* O-covered Mo(110) (0.50 ML, threefold sites, 2×1), reacted SF6 (split into F3S (on O) and 3 × F (on Mo)), coverage 0.89 per nm²: r2SCAN on r2SCAN+rVV10 geometries (remark: other products may be lower) Φ (with adsorbate) 5.15 eV
* Rh in Fm-3m, jump of one solute In atom into a neighboring Rh vacancy, 2.69 Å jump with fractional vector 0, 0.5, 0.5: r2SCAN + a wind-force scattering model (remark: this method missed its lab check; its sign is often wrong in transition metals) electron-wind coefficient K = Z*_wind ρ for current along the jump (negative for a push along the electron flow) 45 μΩ·cm
* bare Cu(100), etch step CH3F(g) → CH3 (on 2 Cu) + F (on 2 Cu) (CH3F breaking its C-F bond), 1.01 nm² cell: rev-vdW-DF2//r2SCAN+rVV10 (remark: not checked against measurements) barrier height measured from the adsorbed state 1.17 eV, TS energy relative to separated reactants 0.99 eV, activation energy of the reverse reaction 1.63 eV, maximum energy climb along the reaction path, from any state to a later one 1.17 eV
* monoclinic HfZrO₄ in Pc, Sc_{Hf}-Hᵢ associate, polar orthorhombic phase, Hf and Zr in alternate (001) planes, charge 0, C1 symmetry, local vibrational mode: the 2nd highest of 3, a bend or wag of H across its bond to O: PBEsol at r2SCAN's lattice harmonic vibrational wavenumber 859 cm-1
* gas-phase dissociative electron attachment e⁻ + GeMe3(StBu) → GeMe2(StBu) + CH3⁻: B2GP-PLYP-D3(BJ)//ωB97X-D3(BJ) (remark: not checked against measurements) thermochemical onset at 0 K 3.30 eV
* wurtzite-type GaN with magnesium substituted on 12.5% and titanium on 12.5% of the cation sites, stress-free, one quasi-random Ga36Mg6Ti6N48 cell: HSE (remark: not checked against measurements) static relative permittivity εr normal to c at constant strain 10.26, static dielectric constant parallel to c at constant strain, ε∥^S 11.98
* monoclinic InGaZnO₄ in P2/m, Al_{Ga}-v_{Zn} associate, Ga and Zn ordered in rows, charge -2, atom: O with 1 Al at 1.76 Å, 1 Ga at 1.83 Å and 1 Zn at 2.14 Å, 1.8 Å from the defect: r²SCAN ground-state Bader charge of O -1.43 e, O Bader charge variation ΔQ with respect to the perfect lattice -0.13 e
* CuAu-I ordered InGaAs₂, migration of the Be interstitial, an ordered alloy, path: the lowest for long-range travel within one plane, charge +2: r²SCAN (remark: a rival form or path lies close; not checked against measurements) ΔP_min, lowest principal value of the transition-state elastic dipole tensor less the orientational average of the ground-state one (P > 0 for expansion) -0.9 eV, middle eigenvalue of ΔP = P_saddle − ⟨P_ground state⟩, with ⟨ ⟩ the average over orientations (positive for lattice expansion) -0.6 eV, largest eigenvalue of ΔPij = Pij(saddle) − ⟨Pij(ground state)⟩ averaged over orientations (positive for lattice expansion) 3.1 eV
* amorphous InZnO_x (In/Zn = 1/3), O atom (bonded to 4 Zn; 3.21 Å from the defect) at an O vacancy holding one H (charge +1; as H on metal; the missing O was bonded to 2 In and 2 Zn; nearest metals In at 2.1 Å, Zn at 2.2 Å, In at 2.5 Å, Zn at 2.7 Å and Zn at 2.7 Å): LAK on r2SCAN geometries (remark: such values missed their lab check; a learned potential made the glass) ¹⁷O quadrupole coupling constant (C_Q) 4.30 MHz
* one Mg atom on free-standing monolayer 1T-HfS2 with two S vacancies, one in each face and as close as they can be: RPBE on r2SCAN+rVV10 geometries (remark: not checked against measurements) activation energy for penetration of the sheet from the site where it lands 2.07 eV
* SiH2(NHtBu)2 adsorbed on a free sheet of graphene, coverage 0.77 per nm², intact: RPBE-D3//r2SCAN+rVV10 (remark: not checked against measurements) electronic adsorption energy ΔE_ads, exothermic negative -0.67 eV
* amorphous 1:4:1 indium-gallium-zinc oxide, In atom (neighbours O at 2.14, 2.15, 2.17, 2.19, 2.22 and 2.39 Å; nearest metal Ga at 3.04 Å; 4.05 Å from the defect) at an O vacancy holding two H (charge +1; as H2; the missing O was bonded to 1 In and 2 Ga; nearest metals Ga at 2.1 Å, In at 2.5 Å, Ga at 2.6 Å, Ga at 2.9 Å and Ga at 3.4 Å): HSE06 on r2SCAN geometries (remark: a learned potential made the glass; this form is never the stable one in HSE06) s-orbital spin population in the atom's PAW sphere 0.002 electrons, p-electron spin moment of the atom within its PAW sphere 0.000 electrons, local d spin magnetization in the PAW sphere 0.000 electrons
* gas-phase ion-pair formation e⁻ + IrMe(CO)4 → Ir(CO)4⁺ + CH3⁻ + e⁻: ωB97M-V//ωB97X-D3(BJ) (remark: not checked against measurements) thermochemical onset at 0 K 9.00 eV
* beta-Ga₂O₃, Fe_{Ga} center, charge 0, spin 5/2, on the Ga site with 6 O at a mean 2.00 Å, about Cs symmetry: r2SCAN on HSE06 geometries total spin population on the Fe atoms 4.20 electrons, total spin population on the Ga atoms 0.04 electrons, total spin population on the O atoms 0.76 electrons
* elementary step CH₃NH₂* + * → CH₃* + NH₂* on Al-terminated Al₃Ta(110): RPBE//rev-vdW-DF2 (remark: not checked against measurements) reaction energy at infinite separation of the adsorbed species -0.82 eV
* polar orthorhombic (Pca21) ZrO2 with Y on 6.25% of the cation sites and compensating vacancies on 1.56% of the O sites, (111) film at -1% biaxial strain, one quasi-random Zr30Y2O63 cell, uniform polarization reversal through the tetragonal structure: r²SCAN (remark: not checked against measurements) ferroelectric switching barrier 32.0 meV per formula unit, energy of the switched state relative to the initial state, with the dopant sites unchanged 15.2 meV per formula unit, Ps = ΔP/2 along the c axis 48.0 μC/cm²
* tetragonal ScAu₄ in I4/m, r2SCAN structure: LAK + Boltzmann transport with a constant mean free path (remark: not checked against measurements) three-axis-averaged transverse orbital Δρ/ρ(0) at Bℓ = 100 T nm (ℓ the mean free path) 1.2 %, three-axis-averaged transverse orbital Δρ/ρ(0) at Bℓ = 1000 T nm (ℓ the mean free path) 30 %, ordinary (orbital) longitudinal magnetoresistance averaged over three axes at a field–mean-free-path product of 100 T nm 0.86 %, ordinary (orbital) longitudinal magnetoresistance averaged over three axes at a field–mean-free-path product of 1000 T nm 20 %
* the reaction RuCp2* + H* → Ru(Cp)* + CpH* on Ru(0001): harmonic transition-state theory on rev-vdW-DF2 (remark: this method missed its lab check on barriers; the path may rise further; only an estimate, as no saddle converged) lg(kf/s⁻¹) at 200 °C, site-normalised, unit coverages 1.7, lg(kf/s⁻¹) at 300 °C, site-normalised, unit coverages 3.5, lg(kf/s⁻¹) at 400 °C, site-normalised, unit coverages 4.8, log10 of the reverse rate coefficient in s⁻¹ per surface site at 300 °C, for unit coverages of the reacting species -10.0
* LaCu2 in P6/mmm, r2SCAN structure: HSE ⟨vF⟩ 7.30 ×10⁵ m/s
* a-Si₃N₄ with 4.3 NH₂/nm² and 4.3 NH/nm², reaction N-H* + Ru(PhEt)(Et-chd) → N-Ru(Et-chd)(PhEt·H)* (Ru(PhEt)(Et-chd) = (1-ethyl-1,4-cyclohexadiene)(ethylbenzene)ruthenium) at a full inhibitor layer of acetic acid (bound by AcOH + NH2* → C2H3O2* + NH3; 4.3 per nm²), less one molecule per cell,, 1.16 nm² cell, gas at 10 Pa: transition-state theory on r2SCAN+rVV10 (remark: not checked against measurements; a spectator ligand has slipped on or left its metal; an unconfirmed saddle; crowded by its periodic images; its edge-sharing tetrahedra may be unusually reactive; one patch of a glass that a learned potential made; the product can fall back, so it assumes a further step that takes 1 s; the slab has a lower form; with estimated vibrations) common logarithm of the net per-site reaction rate in s⁻¹ at 150 °C, competition from other reactions ignored -26.0, common logarithm of the net per-site reaction rate in s⁻¹ at 250 °C, competition from other reactions ignored -24.0, common logarithm of the net per-site reaction rate in s⁻¹ at 350 °C, competition from other reactions ignored -22.7
* clean Pt(111) surface, reaction HfCpCl3 → C5H4Cl3Hf* + H* (by C-H scission; HfCpCl3 = trichloro(cyclopentadienyl)hafnium), 1.07 nm² cell: RPBE//r2SCAN+rVV10 (remark: not checked against measurements; its electronic state is in doubt) reaction energy to the adsorbed products relative to the separated reactants (annealed surface) 0.60 eV
* orthorhombic PdSi in Pnma, v_{Si} center: PBEsol + transition-state theory with r2SCAN vibrations (remark: the same calculation in r2SCAN missed its lab check on diffusion in compounds) log₁₀ of the defect's own diffusivity parallel to a (cm²/s, not multiplied by defect concentration) at 300 °C -12.2
* NH₃/a-HfO₂ with 6.7 surface OH groups per nm², coverage 0.84 per nm², intact: r2SCAN+rVV10 (remark: not checked against measurements; one small patch, and a learned potential made the glass) electronic adsorption energy ΔE_ads, exothermic negative -1.06 eV
* Co/Si-terminated CoSi₂(110) with one outermost Co atom replaced by Cl, Cl relaxes off the site: RPBE on rescaled rev-vdW-DF2 geometries (remark: the same calculation in rev-vdW-DF2 missed its lab check on pure metals) substitutional defect formation energy E_f (Cl source: gaseous HCl − ½ H₂, Co sink: ferromagnetic solid Co) 0.61 eV, segregation energy E_seg with respect to the same type of site at a depth of 3.8 Å (negative if this site is favoured) -3.64 eV